DFT results

single Cu adatom on the Al(111) surface whose outermost layer is one-quarter Ga by transition-state theory on PBEsol with r2SCAN+rVV10's prefactor (remark: not checked against measurements; the adatom is metastable, as it's lower once it enters or rearranges the surface; the added element's arrangement is assumed; the prefactor is assumed, and may be tenfold off; only a scale, as the barrier is under 3 kT) → adatom-surface atom exchange rate per path at 400 °C 2e+11 s⁻¹